{"formula": "SnO2 in the amorphous state", "case": "one N2 molecule, one amorphous cell, at the diffusion path's bottleneck, nearest atom 1.64 Å from its center in the gas-free matrix, minimum penetrant–matrix distance N–O 2.26 Å", "xc": "r2SCAN+rVV10", "remark": "not checked against measurements; a learned potential made the glass; for the intact gas, which may also react with the glass; what the saddle joins is unconfirmed; the top is approximate, as no saddle converged", "barrier to permeation (highest point of the easiest path through the glass, relative to the free gas) [eV]": 3.58, "barrier to diffusion (highest point of the easiest path through the glass, relative to the lowest site) [eV]": 2.69, "zero-point correction to the barrier to permeation [eV]": 0.07}
{"formula": "a-In–Ga–Zn–O with cation ratio In:Ga:Zn = 1:3:6", "case": "Zn atom (bonded to 4 O; 3.81 Å from the defect) at interstitial H (charge -1; as a hydroxyl; nearest metals Zn at 2.4 Å, Ga at 2.4 Å, Ga at 2.6 Å, Ga at 2.8 Å and Zn at 3.1 Å)", "xc": "LAK on r2SCAN geometries", "remark": "such values missed their lab check; a learned potential made the glass; metals trap two of the electrons, and in HSE06 such forms are almost never as stable as charge +1", "quadrupole coupling C_Q of ⁶⁷Zn [MHz]": 20.9}
{"formula": "zinc-blende GaP", "sg": "F-43m, no. 216", "case": "P monovacancy (V_P), total magnetization (μB): 0 for q = +1, 1 for q = 0", "xc": "HISS", "remark": "one charge is never the lowest (negative U)", "mass-weighted displacement ΔQ between the charge states (+1/0) [amu^½ Å]": 7.74, "largest displacement of an atom between the charge states (+1/0) [Å]": 0.66}
{"formula": "adsorbed Si3H8 on the mixed Ru/Si-terminated (110) surface of CsCl-type RuSi with a precoverage of 7.2 Cl atoms per nm²", "case": "simulation cell of 0.97 nm² in the surface plane", "xc": "rev-vdW-DF2", "remark": "the surface itself rearranges; the layer rearranges into a higher form than its reference, and a lower one may exist; it may split as it lands", "net Bader charge on the adsorbate [e]": 0.42, "work function change on adsorption [eV]": -0.63, "highest harmonic wavenumber of the adsorbate [cm-1]": 2181}
{"formula": "zinc-blende GaSb", "sg": "F-43m", "case": "Cr on Ga's site, in its lowest form at each charge", "xc": "r2SCAN", "remark": "not checked against measurements", "relaxation volume (charge 0) [Å³]": 1.7, "slope of the formation energy with tensile biaxial strain in the (001) plane (charge 0, minimum over orientations) [meV/%]": -37, "slope of the formation energy with tensile biaxial strain in the (001) plane (charge 0, maximum over orientations) [meV/%]": 9, "slope of the formation energy with tensile strain under uniaxial stress along [110] (charge 0, minimum over orientations) [meV/%]": -52, "slope of the formation energy with tensile strain under uniaxial stress along [110] (charge 0, maximum over orientations) [meV/%]": 16}
{"formula": "the reaction HCl* → Cl* + H* on Si-terminated PtSi(011) (axes b < a < c) precovered with 7.6 Pt per nm²", "case": "1.58 nm² cell", "xc": "harmonic transition-state theory on RPBE//rev-vdW-DF2", "remark": "an adsorbed state may be short-lived; the layer has a lower arrangement that the search missed; the saddle has no imaginary mode on a rigid slab; the reactant is unbound in this method, so this means little", "log10 of the forward rate constant in s⁻¹ (200 °C)": 11.7, "log10 of the forward rate constant in s⁻¹ (300 °C)": 11.8, "log10 of the forward rate constant in s⁻¹ (400 °C)": 11.8}
{"formula": "aqueous-phase scission of the germanium–oxygen bond in Ge(SiH3)3-OH (a molecular model for SiGe) by H3PO4", "case": "direct mechanism with no adduct intermediate, 3 additional explicit waters, etchant concentration 1 mol/L", "xc": "PBE0-D3(BJ)/SMD//B3LYP-D4", "remark": "this method missed its lab check", "Gibbs energy barrier at 25 °C (largest rise from the reactants or any minimum reached first) [kJ/mol]": 49.4, "log10 of the Eyring rate per bond in s⁻¹ (25 °C, 1 mol/L of etchant)": 4.1}
{"formula": "a 4-atom Bi cluster on bare RuAl(110)", "case": "lowest form found, unreacted with the surface", "xc": "PBEsol", "remark": "the same calculation in r2SCAN+rVV10 missed its lab check", "binding energy per atom against isolated adatoms (positive if bound) [eV]": 0.10, "energy to detach one atom as an isolated adatom [eV]": 0.23, "binding energy per atom against free atoms (positive if bound) [eV]": 4.30, "energy to split into adsorbed clusters of 2 and 2 atoms [eV]": 0.18}
{"formula": "the reaction SiHCl3* → SiHCl2* + Cl* on Co/Si-terminated CoSi(100) precovered with 3.2 Me-amd per nm²", "case": "1.56 nm² cell, Me-amd: N,N'-dimethylacetamidinate", "xc": "optB88-vdW//rev-vdW-DF2", "remark": "not checked against measurements; the layer rearranges into a lower form than its reference; the layer has a lower arrangement that the search missed", "reaction energy (each species adsorbed separately) [eV]": -0.52}
{"formula": "dissociation of adsorbed Hf(NH2)F3 into adsorbed Hf(NH2)F2 and F on the Hf/N-terminated HfN(100) surface", "xc": "harmonic transition-state theory on r2SCAN+rVV10//rev-vdW-DF2", "remark": "the same calculation in rev-vdW-DF2 missed its lab check on barriers", "log10 of the forward rate constant in s⁻¹ (200 °C)": -0.3, "log10 of the forward rate constant in s⁻¹ (300 °C)": 2.1, "log10 of the forward rate constant in s⁻¹ (400 °C)": 3.8, "log10 of the backward rate constant in s⁻¹ (300 °C, per site at unit coverages)": 5.1}
{"formula": "near-interfacial O_i defect in an a-Al2O3/a-In3GaZn2O8 stack", "case": "2.7 Å into the amorphous In3GaZn2O8 from interface 1, bonded to 1 In + 1 O + 1 Zn at charge +1, bonded to 2 Ga + 1 In at charge -2", "xc": "r2SCAN", "remark": "one site in one model; a metastable level in HSE06; the glass itself may hold the carrier; not converged with the cell's size; the same calculation in HSE06 missed its lab check", "transition level above valence band of amorphous In3GaZn2O8 (-1/-2) [eV]": 0.28}
{"formula": "reaction AlF* + H* → Al* + HF* on Al-terminated D023-ZrAl3(110)", "xc": "r2SCAN+rVV10//rev-vdW-DF2", "remark": "the same calculation in rev-vdW-DF2 missed its lab check; a lower path, on which other bonds change too, may exist", "activation barrier from the separately adsorbed reactants [eV]": 2.28}
{"formula": "HfO2(001) (monoclinic, aminated, 3.8 bridging NH2 + 3.8 bridging OH per nm²)", "case": "F atom (bonded to Si, and to Hf of the surface) of intact adsorbed SiF4, 0.95 nm⁻² coverage", "xc": "PBEsol ΔSCF on r2SCAN+rVV10 geometries", "remark": "its lab check passed, but had no case like this; the surface is metastable, as it has a lower form", "core-level F 1s binding energy (from the vacuum level of the adsorbate-free surface, calibrated to one measured line) [eV]": 689.93}
{"formula": "HfO2/Si(001)", "case": "Si dangling bond (backed by three Si) with added F (charge 0; 0.1 Å into the amorphous HfO2 from the interface; nearest its centre are F at 0.8 Å, Si at 0.8 Å and Si at 2.7 Å) in a stack", "xc": "PBEsol on HSE06 geometries", "remark": "atoms' shifts narrowly missed their lab check; one small model of the interface", "initial-state Si 2p binding-energy shift caused by the defect (one atom 0.8 Å from the defect's centre) [eV]": 0.89, "initial-state Si 2p binding-energy shift caused by the defect (mean over 2 atoms 2.7 Å from the defect's centre) [eV]": -0.04, "initial-state Si 2p binding-energy shift caused by the defect (one atom 2.8 Å from the defect's centre) [eV]": 0.03, "initial-state O 1s binding-energy shift caused by the defect (one atom 3.1 Å from the defect's centre) [eV]": -0.10, "initial-state O 1s binding-energy shift caused by the defect (one atom 3.2 Å from the defect's centre) [eV]": 0.02, "initial-state O 1s binding-energy shift caused by the defect (one atom 3.4 Å from the defect's centre) [eV]": -0.07}
{"formula": "CHCCHCHCHC–NiSi(010) adsorption system (nickel/silicon surface termination, Miller indices in the b < a < c setting)", "xc": "rev-vdW-DF2", "remark": "this method missed its lab check; the surface itself rearranges", "formation energy (against CH4(g) and H2(g)) [eV]": 6.01}
{"formula": "Ti-doped polar orthorhombic Hf0.5Zr0.5O2 (Pca2₁) with Ti on 12.5% of cation sites", "case": "(111) film with ε_xx = ε_yy = -2% in the film plane, one quasirandom Hf14Zr14Ti4O64 supercell, monodomain, index 1 for the long axis, index 3 for the polarization direction relative to fluorite", "xc": "r2SCAN+rVV10", "remark": "not checked against measurements", "piezoelectric constant d33,f of a clamped film (along its normal) [pm/V]": -3.41}